Computed values

Task: estimate the LDA on r²SCAN geometries result for slip by 1/2[1-10] on the (110) plane in ZnSe (space group F-43m) (remark: not checked against measurements).
Answer: unstable stacking-fault energy, relaxed only along the normal 1032 mJ/m²

Q: What does r²SCAN on r²SCAN+rVV10 geometries give for one Ar atom in amorphous SiC:H with a hydrogen content of 42 at.% (simulation cell Si40C44H60) (remark: not checked against measurements; the glass is a bond-switching model)?
A: The solution energy E_sol at the lowest-energy site (gas-phase reference, negative = bound, median over 5 simulation cells) is 0.29 eV.

Q: What does LAK give for AlB2-type HfB2 (space group P6/mmm) (r2SCAN structure)?
A: The average Fermi velocity is 10.6 ×10⁵ m/s.

Q: What does ωB97M-V//ωB97X-D3(BJ) give for the gas-phase dissociation ZnMe(OMe)⁺ → ZnMe + OCH3⁺ (rearranged) (remark: not checked against measurements)?
A: The dissociation energy at 0 K is 1.79 eV.

Q: What does r²SCAN+rVV10 give for the reaction EtSH → C2H5S* + H* (by C-H scission; EtSH = ethanethiol) on bare W(110) (1.13 nm² cell) (remark: not checked against measurements)?
A: The reaction energy to the adsorbed products, relative to the separated reactants is -2.41 eV.

Q: What does DFT-r2SCAN give for interstitial S (S_i) in IrAl (space group Pm-3m) (most favorable position, S surrounded by 2 Al and 3 Ir atoms) (remark: the real crystal is probably full of vacancies, unlike this ideal one)?
A: The S Bader charge is -1.15 e and the Bader atomic volume of sulfur is 14.2 Å3.

Q: What does DFT-r2SCAN give for orthorhombic Pca2_1 ZrO2 with La and Ge on 12.5% and 6.25% of the cation sites and compensating V_O on 3.12% of the O sites (σ = 0, Zr26La4Ge2O62 SQS (one configuration), homogeneous P reversal through Pbcm, O anions traversing the metal planes) (remark: not checked against measurements; the polar phase is strongly distorted; a more distorted form of the stress-free polar phase is lower; includes an atom's hop to another site)?
A: The polarization reversal barrier is 196.8 meV per formula unit, the energy difference between the reversed and initial states at fixed dopant positions is 33.6 meV per formula unit and the ferroelectric polarization P_s along c, half of the total reversal 2P_s is 73.5 μC/cm2.

Task: estimate the PBEsol (partly with r²SCAN force constants) + T-matrix and Boltzmann transport result for P on the Si site (P_Si) in β-Si3N4 (charge state +1, free-carrier scattering neglected, defect concentration 1 × 10²⁰ cm⁻³, T = 300 K, RTA) (remark: the same calculation in r2SCAN missed its lab check on dopants that give free carriers; the defect's scattering is probably a little low; this method makes the pure crystal's conductivity far too high).
Answer: frequency below which phonons carry 50% of the heat 4.7 THz and phonon MFP Λ at κ_cum/κ_L = 50% 220 nm

Q: What does transition-state theory on optB88-vdW//r²SCAN+rVV10 (no better than guessing on published processes) give for the initial uptake of bis(ethylcyclopentadienyl)ruthenium after the inhibitor trimethoxy(propyl)silane (100 Pa; a full layer wherever it stays) on uncovered Ru(0001) compared with hydroxyl-covered monoclinic ZrO2(-111), bridging OH density 4.5 nm⁻² (precursor partial pressure 10 Pa) (remark: r2SCAN+rVV10 missed its lab check on sticking probabilities; first steps on ideal surfaces, not a film's selectivity; this approach missed its lab check on selectivity; uptake on Ru(0001) is rough; uptake on ZrO2 may be too low)?
A: The log10 of the uptake rate ratio of Ru(0001) to ZrO2 at 150 °C is 35.3, the log10 of the uptake rate ratio of Ru(0001) to ZrO2 at 250 °C is 28.6 and the log10 of the uptake rate ratio of Ru(0001) to ZrO2 at 350 °C is 24.1.

Q: What does PBEsol + dilute-defect thermodynamics give for Al on Ta's site in Al3Ta (space group I4/mmm) (D022 structure) (remark: not checked against measurements)?
A: The apparent defect formation energy at 300 °C, stoichiometric composition is 2.23 eV, the effective formation energy at 300 °C with 0.2 at.% excess Al is 0.51 eV and the effective formation energy at 300 °C with 0.2 at.% excess Ta is 3.52 eV.

Task: estimate the harmonic transition-state theory on rev-vdW-DF2 result for the reaction H2* → 2 H* on Al/Sc-terminated Al3Sc(111) precovered with 13.8 Al per nm² (simulation cell of 1.16 nm² in the surface plane) (remark: this method missed its lab check on clean surfaces' barriers; only an estimate, as no saddle converged).
Answer: log₁₀ of the forward rate constant k_f (s⁻¹) at 200 °C 3.1, log₁₀ of the forward rate constant k_f (s⁻¹) at 300 °C 4.2, log₁₀ of the forward rate constant k_f (s⁻¹) at 400 °C 4.9, log10 of the reverse rate constant in s⁻¹ at 300 °C, per site at unit coverages 8.4 and log10 of the reaction probability per gas-surface collision at 300 °C -6.8

Task: estimate the DFT-HSE06 result for C on the O site (C_O) in ZnO (lowest-energy structure taken separately for each charge) (remark: it may have changed its form; not checked against measurements).
Answer: change in defect formation energy at -2% biaxial strain in the (001) plane for charge state 0 -35 meV